Simulation summary

cubic Rh3Ir [Pm-3m, No. 221], uniaxial strain ε = -1.5% along [001] by DFT (r2SCAN) (remark: without LO-TO splitting) -> highest-frequency Γ mode without LO–TO splitting 234 cm^-1
tetragonal SrPtSn2Si [I4mm, No. 107] by DFT-PBEsol (remark: without LO-TO splitting) -> highest-frequency Γ mode without LO–TO splitting 363 cm^-1
NaZnAs [P63/mmc] by DFT-PBEsol (remark: without LO-TO splitting) -> highest-frequency Γ mode without LO–TO splitting 256 cm^-1
cubic Ba2YAuO6 [Fm-3m, No. 225] by MACE-MPA-0 (machine-learned potential) (remark: without LO-TO splitting) -> highest-frequency Γ mode without LO–TO splitting 671 cm^-1
rhombohedral InGa4P4Sb [R3m, No. 160], +6.75% shear deformation between [11-20] and [1-100] by DFT (r2SCAN) (remark: without LO-TO splitting) -> highest-frequency Γ mode without LO–TO splitting 373 cm^-1
monoclinic Ba2TcH7 [Cm, No. 8], +2.25% shear deformation between [001] and [010] by DFT (r2SCAN) (remark: without LO-TO splitting) -> highest-frequency Γ mode without LO–TO splitting 1941 cm^-1
orthorhombic cobalt digermanide (CoGe2) [Pnnm, No. 58], same cell size and shape as IrGe2 by PET-OMat-S (machine-learned potential) (remark: without LO-TO splitting) -> highest-frequency Γ mode without LO–TO splitting 279 cm^-1
TaPt2 [Immm], +1.2% shear strain between [100] and [010] by PET-MAD-S 1.6 (machine-learned potential) (remark: without LO-TO splitting) -> highest-frequency Γ mode without LO–TO splitting 166 cm^-1
cubic TiIrZnCu [F-43m, No. 216] by hybrid DFT (HSE06) (remark: without LO-TO splitting) -> highest-frequency Γ mode without LO–TO splitting 266 cm^-1
hafnium lead carbide MAX phase, +1.5% biaxial (0001) strain at constant perpendicular cell length by PET-MAD-S 1.6 (machine-learned potential) (remark: without LO-TO splitting) -> highest-frequency Γ mode without LO–TO splitting 549 cm^-1
BaAg2Sn2 [I4/mmm] by SevenNet-l3i5 (machine-learned potential) (remark: without LO-TO splitting) -> highest-frequency Γ mode without LO–TO splitting 139 cm^-1
trigonal LiBiCl6 [P312, No. 149] by DFT (r2SCAN) (remark: without LO-TO splitting) -> highest-frequency Γ mode without LO–TO splitting 270 cm^-1
15R-carborundum by MACE-MPA-0 (machine-learned potential) (remark: without LO-TO splitting) -> highest-frequency Γ mode without LO–TO splitting 863 cm^-1; vs lab value: highest zone-centre phonon 965 cm⁻¹ (15R, Raman)
orthorhombic ordered Hg0.25Mg0.75Te [Amm2, No. 38], uniaxial strain ε = -1% along [001] by DFT-PBEsol (remark: without LO-TO splitting) -> highest-frequency Γ mode without LO–TO splitting 275 cm^-1
cubic ScCu4Cd [F-43m, No. 216] by DFT-PBEsol (remark: without LO-TO splitting) -> highest-frequency Γ mode without LO–TO splitting 315 cm^-1
monoclinic In2AlGaAs2Sb2 [Pm, No. 6], +3% (001) biaxial strain by DFT (r2SCAN) (remark: without LO-TO splitting) -> highest-frequency Γ mode without LO–TO splitting 314 cm^-1
orthorhombic K2MgH3F [Immm, No. 71], 1.5 GPa by r2SCAN+D4 (remark: without LO-TO splitting) -> highest-frequency Γ mode without LO–TO splitting 1332 cm^-1
monoclinic LaThN2I [P21/m, No. 11], 3 GPa by MACE-MPA-0 (machine-learned potential) (remark: without LO-TO splitting) -> highest-frequency Γ mode without LO–TO splitting 567 cm^-1
Cs2Ag2HfSe3S [P1] by DFT-PBEsol (remark: without LO-TO splitting) -> highest-frequency Γ mode without LO–TO splitting 349 cm^-1
orthorhombic Ag3PSe4 [Pmn21, No. 31] by hybrid DFT (HSE06) (remark: without LO-TO splitting) -> highest-frequency Γ mode without LO–TO splitting 434 cm^-1
trigonal HfSn2O6 [P-31m, No. 162] by r2SCAN+D3(BJ) (remark: without LO-TO splitting) -> highest-frequency Γ mode without LO–TO splitting 732 cm^-1
alpha-lead monoxide, uniaxial strain ε = -3% along [001] by r2SCAN+rVV10 (remark: without LO-TO splitting) -> highest-frequency Γ mode without LO–TO splitting 414 cm^-1
hexagonal ScAgGa [P-6m2, No. 187] by MACE-MPA-0 (machine-learned potential) (remark: without LO-TO splitting) -> highest-frequency Γ mode without LO–TO splitting 197 cm^-1
orthorhombic barium magnesium tetrafluoride (BaMgF4) [Cmc21, No. 36] by DFT (r2SCAN) (remark: without LO-TO splitting) -> highest-frequency Γ mode without LO–TO splitting 514 cm^-1
rhombohedral CsRb2Au3Sb2 [R-3m, No. 166], same cell size and shape as CsRb2Au3As2 by DFT (r2SCAN) (remark: without LO-TO splitting) -> highest-frequency Γ mode without LO–TO splitting 201 cm^-1
C54 titanium disilicide, uniaxial strain ε = -1.2% along [100] by DFT-PBEsol (remark: without LO-TO splitting) -> highest-frequency Γ mode without LO–TO splitting 443 cm^-1
AgCuIn2Te4 [I-4], at 3 GPa by DFT (r2SCAN) (remark: without LO-TO splitting) -> highest-frequency Γ mode without LO–TO splitting 187 cm^-1
trigonal SrAl2C2 [P-3m1, No. 164], +0.5% (0001) biaxial strain by DFT-PBEsol (remark: without LO-TO splitting) -> highest-frequency Γ mode without LO–TO splitting 557 cm^-1
orthorhombic WRu [Pmma, No. 51], same cell size and shape as WPt by PET-OMat-S (machine-learned potential) (remark: without LO-TO splitting) -> highest-frequency Γ mode without LO–TO splitting 182 cm^-1
AgSbSe3 [Cmcm] by DFT (r2SCAN) (remark: without LO-TO splitting) -> highest-frequency Γ mode without LO–TO splitting 254 cm^-1
rhombohedral dimolybdenum nitride (Mo2N) [R-3m, No. 166], 8 GPa by DFT-PBEsol (remark: without LO-TO splitting) -> highest-frequency Γ mode without LO–TO splitting 659 cm^-1
tetragonal LaNiSi [I41md, No. 109] by hybrid DFT (HSE06) (remark: without LO-TO splitting) -> highest-frequency Γ mode without LO–TO splitting 302 cm^-1